1. one hydrogen atom incorporated on the aluminum sublattice of RuAl at 4.2 Å below the Al/Ru-terminated (110) face, side-of-vacancy site for H, vacancy formation energy included: r²SCAN+rVV10 on rescaled rev-vdW-DF2 geometries (remark: the same calculation in rev-vdW-DF2 missed its lab check on pure metals; the slab may have a lower magnetic state) energy to substitute H for Al, with H from ½ H2(g) and Al returned to Al(s) 4.17 eV
2. bare Rh(111), band of the symmetric Rh-C stretch of CH bonded to two C and Rh (mixed with the skeletal bend at CH bonded to two C and Rh; 2 modes per cell) at the reacting site before the step C5H5* + H* → CpH (earlier: CpH dissociates at a bond to H), 1.0 nm² cell: DFT-PBEsol (remark: not checked against measurements) IR intensity per cell from the dynamic dipole normal to the surface 1.1 km/mol
3. bare Mo(110) surface, C atom (in C2H6N; bonded to 3 H and N; one of 2 alike) of reacted W(NtBu)2(NMe2)2 (split into C10H24N3W (on Mo) and C2H6N (on Mo)), coverage 0.65 × 10¹⁴ cm⁻²: r²SCAN on r²SCAN+rVV10 geometries (remark: other products may be lower) ground-state QTAIM charge of C 0.38 e, Bader charge on C in the core-hole state, including the charge of the hole -0.77 e, gain in QTAIM electron population of the adsorbate due to the core hole (exaggerates the charge transfer) 0.58, full span of initial-state C 1s XPS shifts within the set of like atoms (highest − lowest) 0.06 eV
4. rutile SnO2 (P42/mnm), Ru on Sn's site, charge 0, spin 1, about D2h symmetry, nucleus: O with 3 Sn at 2.06 to 2.07 Å, 4.25 Å from the atom with the most spin, mean of 8 alike: DFT-HSE06 ¹⁷O Fermi contact term -0.69 MHz, ¹⁷O dipolar hyperfine coupling T (A∥ = a_iso + 2T) -0.31 MHz, ¹⁷O quadrupolar coupling constant CQ 6.65 MHz, ηQ 0.14, Voronoi spin population of the atom 0.002 electrons, p-orbital spin population in the atom's PAW sphere 0.002 electrons
5. antipolar orthorhombic (Pbca) Hf0.5Zr0.5O2 doped with 6.25 cat.% Sr, charge-compensated by oxygen vacancies on 3.12% of the O sites, in-plane lattice fixed to the polar phase's (111) plane at 0% biaxial strain, most stable orientation of this phase, one Hf15Zr15Sr2O62 special quasirandom structure: HSE06 on r²SCAN+rVV10 geometries (remark: not checked against measurements) HOMO offset relative to the polar Pca2_1 film, with levels aligned at the anions -0.11 eV, ΔEC relative to the polar Pca21 film (aligned at the anions) 0.23 eV
6. Cl dopant at the O site of amorphous In-Zn-O with cation ratio In:Zn = 1:1, O site, defect-free cell: d(O–Zn) = 1.96, 2.22 Å, d(O–In) = 2.09, 2.14 Å: HISS (remark: a learned potential made the glass; not checked against measurements; one site in one model) Fermi level, counted upwards from the conduction band minimum, at which the ion takes two electrons and parts into a neutral O vacancy and a distant ion (charge +1) 0.54 eV
7. In-Ga-O in the amorphous phase (In:Ga at. ratio 1:5), O atom (bonded to 1 In and 2 Ga; 3.39 Å from the defect) at interstitial H (charge -1; as a hydroxyl; nearest metals Ga at 2.4 Å, Ga at 2.6 Å, Ga at 2.7 Å, Ga at 2.7 Å and Ga at 2.8 Å): LAK on r²SCAN geometries (remark: such values missed their lab check; a learned potential made the glass; metals trap two of the electrons, and in HSE06 such forms are almost never as stable as charge +1) electric quadrupole coupling constant C_Q of the O-17 nucleus 3.71 MHz
8. F in a subsurface interstitial site below the N-terminated (10-11) face of TaN in the ε phase, 1.2 F nm⁻², minimum-energy site for 2.15 Å ≤ depth ≤ 4.3 Å: rev-vdW-DF2 ν_min(F) (lowest of 3 modes, fixed host) 506 cm-1, F vibrational frequency (second highest of three modes, frozen lattice) 518 cm-1, F local vibrational mode (LVM) frequency, highest of three, host frozen 529 cm-1
9. SiO2 on Si0.75Ge0.25(110) pseudomorphic to Si, Si dangling bond (backed by three Si, a centre of the Pb family) near the interface, 0.7 Å into the Si0.75Ge0.25 from interface 2, total charge 0, reaction: Si-H + H2O → Si-OH + H2: DFT-r2SCAN (remark: one path at one site in one model; the bonds that change differ from those named; the products have a lower arrangement; not checked against measurements) final-state energy EFS measured from the neutral passivated site and gas-phase H2O at infinite separation 0.75 eV
10. MgO (magnesium oxide) (#225), Na_Mg defect, charge 0, spin 1/2, about Cs symmetry, nucleus: O with 6 Mg at 2.09 to 2.13 Å, 2.9 Å from the atom with the most spin, mean of 2 alike: r²SCAN on HSE06 geometries (remark: HSE06, which gave the structure, may spread the hole too far; its structure isn't quite that of the measured centre; in a test radical the isotropic part was over 25% off the all-electron value) ¹⁷O Fermi contact term -3.86 MHz, ¹⁷O dipolar hyperfine coupling T (A∥ = a_iso + 2T) -6.23 MHz
11. low-cristobalite SiO2 (101) facet terminated by single silanols at 4.9/nm², Si atom (in C4H13N2OSi; bonded to O and 2 N, and to O of the surface) of the adsorbed product of the step O-SiH(NMe2)2* + H2O2 → O-Si(NMe2)2(OH)* + H2O (earlier: SiH(NMe2)3 binds at O-H and loses NMe2 as HNMe2), coverage 0.61 × 10¹⁴ cm⁻²: r²SCAN ΔSCF on r²SCAN+rVV10 geometries (remark: not checked against measurements; the product may have lower forms) Si 2p3/2 BE shift relative to Si bonded to H and 3 N in gaseous SiH(NMe2)3 1.61 eV, initial-state part of the Si 2p3/2 shift (relative to Si bonded to H and 3 N in gaseous SiH(NMe2)3) 1.93 eV, final-state (screening) part of the Si 2p3/2 shift (relative to Si bonded to H and 3 N in gaseous SiH(NMe2)3) -0.32 eV
12. GaP (gallium phosphide) (#216), pure shear stress on the (111) plane in the [-1-12] direction: DFT-r2SCAN strain perpendicular to the slip plane at a shear strain of 35% 4.1 %
13. reaction Ru(cymene)(chd)* → Ru(cymene)* + chd* on Ru(0001) precovered with 5.7 NH per nm², 1.59 nm² cell, chd: 1,3-cyclohexadiene, cymene: p-cymene: rev-vdW-DF2 (remark: the barrier may be too high, as the path starts above the reactants' lowest state) TS Ru···C distance (bond cleavage) 2.21 Å, rigid-slab imaginary frequency at the first-order saddle point, given as a positive number 173 cm-1, Q_ads^TS (Bader, net) -0.11 e, E_ZPE(TS) − E_ZPE(IS) -0.18 eV
14. gaseous IrCp(CO)(thf), name: carbonyl(cyclopentadienyl)(tetrahydrofuran)iridium: ωB97M-V without VV10//ωB97X-D3(BJ) (remark: not checked against measurements) mean electronic polarisability at zero frequency 23.0 Å^3
15. amorphous 4:2:3 indium-gallium-zinc oxide, O atom (neighbours Ga at 1.93 Å (which has 3 O), Zn at 2.06 Å (5 O), In at 2.11 Å (6 O), In at 2.30 Å (6 O); 3.07 Å from the defect) at an O vacancy (charge 0; the missing O was bonded to 1 In, 1 Ga and 1 Zn; nearest metals Ga at 1.7 Å, Zn at 1.9 Å, In at 2.4 Å, Zn at 3.0 Å and Zn at 3.5 Å): HSE06 on r²SCAN geometries (remark: such values missed their lab check; a learned potential made the glass) electric quadrupole coupling constant C_Q of the O-17 nucleus -2.05 MHz, asymmetry parameter η of the electric field gradient tensor 0.82
16. amorphous 3:1:2 indium-gallium-zinc oxide, In atom (neighbours O at 2.14, 2.23, 2.24, 2.24 and 2.42 Å; H at 1.81 Å; nearest metal Zn at 3.01 Å; 1.8 Å from the defect) at an O vacancy with one H 2.1 Å away (charge -1; as H on metal; the missing O was bonded to 3 In; the metals nearest to the vacant site are In at 1.8 Å, In at 2.1 Å, In at 2.5 Å, In at 3.7 Å and In at 3.7 Å): HSE06 ΔSCF on r²SCAN geometries (remark: not checked against measurements; a learned potential made the glass; the structure isn't a minimum in HSE06; it may ionize in a larger cell; metals trap two of the electrons, and in HSE06 such forms are almost never as stable as charge +1; without the cell's charged background, about 0.2 eV higher per unit of positive charge) In 3d core-level binding energy shift relative to the In average in the defect-free film -0.20 eV
17. BiSbTe3 (P2/m), Y on Bi's site, an ordered alloy: DFT-HSE06 (remark: this method missed its lab check) only stable charge state 0.00 e
18. ferroelectric lithium tantalate (#161), Ni_Li defect, μi = μi(pure element) for every species: rev-vdW-DF2 with HSE06 band edges (remark: not checked against measurements) formation energy for EF in the middle of the band gap 2.87 eV, stable charge state q at midgap EF 1 e
19. aqueous H2O2/HF oxidation of the corner SiF-Si bond on an H-terminated Si10 cage representing Si(111), nonconcerted oxidation, 3 additional explicit H₂O, 1 M preformed etchant complex: LC-ωPBE-D3(BJ)/SMD//B3LYP-D4 (remark: this method missed its lab check; the change with temperature is unreliable) decadic logarithm of the Eyring–Polanyi rate per bond in s⁻¹ at 80 °C with the pre-formed etchant complex at 1 mol dm⁻³ -3.8
20. hydroxylated m-ZrO2(-111) at a bridging OH coverage of 4.5 nm⁻², surface Zr atom (bonded to 6 O, and to N of the adsorbate; 1.5 Å below the adsorbate-free surface's top heavy atom) beside intact adsorbed NMe3, coverage 0.75 × 10¹⁴ cm⁻²: r²SCAN ΔSCF on r²SCAN+rVV10 geometries (remark: its lab check passed, but had no case like this; its calibration, in a metal, may not carry over; less sure for a transition metal in a compound) EB(Zr 3d5/2) (adsorbate-free surface E_vac = 0, calibrated to one experimental line) 185.90 eV
21. gas-phase insertion NbH3Cp2 + SiF2 → NbH2(SiHF2)Cp2: ωB97M-V//ωB97X-D3(BJ) (remark: this method missed its lab check on transition metals' reaction enthalpies) ΔH_rxn at 298 K -195.7 kJ/mol, Gibbs free energy change for the reaction at 100 °C and 1 bar -129.3 kJ/mol, Gibbs free energy change for the reaction at 200 °C and 1 bar -111.3 kJ/mol, Gibbs free energy change for the reaction at 300 °C and 1 bar -93.5 kJ/mol, Gibbs free energy change for the reaction at 400 °C and 1 bar -75.8 kJ/mol
22. Si(111) with an overlayer of SiO2, O atom (bonded to 2 Si at 1.59 to 1.78 Å with an angle of 120°; 2.3 Å from the defect's centre; 5.8 Å into the amorphous SiO2 from the other interface) at interstitial H (charge -1; 6.0 Å into the amorphous SiO2 from the interface) in a stack: HSE06 ΔSCF (remark: atoms' shifts narrowly missed their lab check; one small model of the interface) defect-induced shift in the O 1s binding energy of the same atom -2.57 eV
23. FeSi-type ruthenium monosilicide, Ag_i defect: DD-RSH-CAM (remark: a lower state may be missing; the guest may have taken a host atom's site; this method missed its lab check) q_max (stable charge states) 1 e
24. gas-phase reaction BCl(NH2)2 + NH3 → B(NH2)3 + HCl: transition-state theory with Eckart tunneling on ωB97M-V//ωB97X-D3(BJ) (remark: this method missed its lab check on rates) log10 P_rxn (per collision, T = 100 °C, high-pressure limit) -10.5, log10 P_rxn (per collision, T = 200 °C, high-pressure limit) -9.2, log10 P_rxn (per collision, T = 300 °C, high-pressure limit) -8.3, log10 P_rxn (per collision, T = 400 °C, high-pressure limit) -7.7
25. monoclinic HfO2 (P21/c), F on O's site next to La on Hf's site, in its lowest form at each charge: DFT-HSE06 (remark: not checked against measurements) relaxation volume in charge state -2 with the Fermi level at the valence band maximum 14.2 Å^3, defect relaxation volume in charge state -2 at EF = E_CBM 14.1 Å^3, biaxial strain coefficient of the formation energy ((001) plane, tensile strain positive) in charge state -2, Fermi energy at the valence-band maximum -228 meV/%, first derivative of the defect formation energy with respect to tensile strain, [100] uniaxial stress, q = -2, Fermi level pinned at the top of the valence band -97 meV/%
26. BN (F-43m), Ti on B's site, charge 0, spin 1/2, about D2d symmetry, nucleus: B with 4 N at 1.55 to 1.57 Å, 4.44 Å from the atom with the most spin, mean of 8 alike: DD-PBE0 on HSE06 geometries ¹¹B Fermi contact term A_iso 0.34 MHz, axial part b of the boron-11 hyperfine tensor (where A∥ = a + 2b) 0.28 MHz, boron-11 quadrupole coupling constant (QCC) -0.11 MHz, Voronoi spin population of the atom 0.000 electrons
27. P-4m2 InAlP2 doped with 3.4×10^20 cm^-3 Te on P sites (1.56% substitution), ordered alloy, periodic dopants in charge state q = 0, undoped lattice parameters from r2SCAN, w/o SOC: DFT-r2SCAN (remark: not checked against measurements) shift with doping of the lowest-lying state of the split conduction band minimum (CBM) -0.091 eV, Bloch spectral weight of the lowest-lying level of the split CB edge 47 %, doping-induced energy shift of the second level from the bottom of the split CB edge manifold 0.008 eV, spectral weight carried by the second-lowest level arising from the conduction-band-edge splitting 50 %
28. a parallel bilayer of HfS2 on ZrS2 sliding from AbC AbC to AbC BcA stacking, sites lettered from the bottom, anions in capitals, strained to a common lattice: rev-vdW-DF2 (remark: not checked against measurements; this method probably binds layers somewhat too strongly) interlayer binding energy for AbC AbC stacking 19.23 meV/Å², sliding barrier starting from the AbC AbC stacking configuration 30.48 meV per unit cell, energy barrier per unit area for interlayer sliding away from AbC AbC stacking 2.660 meV/Å², energy barrier for sliding out of AbC BcA stacking 2.56 meV per unit cell
29. hydroxylated α-Al2O3(0001) surface with 15.3 bridging OH groups per nm², C atom (bonded to 3 H and O; one of 4 alike) of intact adsorbed Zr(OMe)4, coverage 0.73 × 10¹⁴ cm⁻²: r²SCAN on r²SCAN+rVV10 geometries ground-state QTAIM charge of C 0.56 e, Bader charge on C in the core-hole state, including the charge of the hole -0.53 e, gain in QTAIM electron population of the adsorbate due to the core hole (exaggerates the charge transfer) 0.10, full span of initial-state C 1s XPS shifts within the set of like atoms (highest − lowest) 0.17 eV
30. the gas-phase ligand exchange RuH2(O)F2 + SiH4 → RuH3(O)F + SiH3F: ωB97M-V//ωB97X-D3(BJ) Eckart tunneling correction factor for the highest transition state at 100 °C 1, Eckart tunneling correction factor for the highest transition state at 200 °C 1, Eckart tunneling correction factor for the highest transition state at 300 °C 1, Eckart tunneling correction factor for the highest transition state at 400 °C 1
31. hydroxylated bixbyite Y2O3(111) surface with 3.1 bridging OH/nm², band of the symmetric Si-C stretch of CH3 bonded to Si (one mode per cell) at the reacting site after the step O-H* + SiMe3(NMe2) → O-SiMe3* + HNMe2, computational cell 1.9 nm² in area: r²SCAN+rVV10 (remark: such values missed their lab check in r2SCAN+rVV10; the product may have lower forms) harmonic vibrational wavenumber ν̃ 607 cm-1, harmonic frequency with H replaced by D 539 cm-1
32. dissociation of adsorbed SiBr2Cl into adsorbed SiBrCl and Br on Mo/Si-terminated tetragonal MoSi2(110): harmonic transition-state theory on RPBE//rev-vdW-DF2 lg(k_fwd/s⁻¹) at 200 °C 11.7, lg(k_fwd/s⁻¹) at 300 °C 11.9, lg(k_fwd/s⁻¹) at 400 °C 12.0, log10 of the reverse rate coefficient in s⁻¹ per surface site at 300 °C, for unit coverages of the reacting species 10.1